Calculated properties

Compound & Space group & Case & Method & Remark & Result & experiment \\
\hline
ordered Ta0.5Nb0.5RuCo & #44 & -0.5% uniaxial strain along [010] & r2SCAN meta-GGA & - & density of states within about 0.2 eV of the Fermi level 1.303 states/eV per atom; energy relative to the unstrained cell 0.320 meV/atom; uniaxial stress, positive in tension -1.372 GPa & - \\
W-Zn-Al compound W2ZnAl & #123 & - & SevenNet-l3i5 (machine-learned potential) & - & volume 15 Å³ per atom & - \\
Ge5HfN8 & #6 & - & vdW-DF-C09 & - & volume 13 Å³ per atom & - \\
ordered MgS0.5Se0.5 & #216 & - & HSE06 hybrid DFT & - & computed band gap 3.8 eV & - \\
Ni2O2Se & I41md & at 4.5 GPa & rSCAN & - & net magnetic moment 0.5 μB per atom & - \\
NiFe & R-3m & - & GGA-PBEsol & - & lattice constant a 2.472 Å; lattice constant c 24.51 Å; density 8.797 g/cm³; mean distance to the nearest neighbour 2.456 Å & NiFe (tetrataenite, P4/mmm): density 8.275 g/cm³ (calculated from cell) \\
ordered Sn0.25Ge0.25Si0.5O2 & #5 & - & PW91 & - & hole mass (harmonic mean over directions) 3.209 m_e & - \\
titanium orthosilicate & #216 & - & LAK & - & formation energy -3.1 eV per atom & - \\
Y-Fe-Al compound Y2FeAl3 & #166 & - & r2SCAN+rVV10 & - & volume 19 Å³ per atom & - \\
LuYTa2O8 (lutetium yttrium tantalum oxide) & #5 & - & SevenNet-l3i5+D3(BJ) (machine-learned potential) & without LO-TO splitting & highest zone-center phonon frequency 804 cm⁻¹ & - \\
3R-moly disulfide & - & -0.75% biaxial strain in the (0001) plane & DFT-LDA & - & lowest optical phonon at the zone centre (negative if imaginary) 293.9 cm⁻¹ & - \\
zinc-blende ZnS & - & - & DFT-LDA & - & computed smallest direct gap 2.112 eV & band gap 3.8 eV (sphalerite, p-type) \\
Pd6Ge2Si & P-62m & +3.6% biaxial strain in the (0001) plane & DFT-LDA & - & density of states within about 0.2 eV of the Fermi level 0.268 states/eV per atom & - \\
WMoRuO9 (tungsten molybdenum ruthenium oxide) & #99 & +1% biaxial strain in the (110) plane & GGA-PBEsol & - & volume 14 Å³ per atom & - \\
AuCuMg2Si2 (gold copper magnesium silicide) & #22 & - & MACE-MPA-0 (machine-learned potential) & - & lowest optical phonon at the zone centre (negative if imaginary) 31.13 cm⁻¹ & - \\
ordered Sc0.5Ga0.5N & #156 & -1% biaxial strain in the (11-20) plane & BLYP & - & volume 14 Å³ per atom & - \\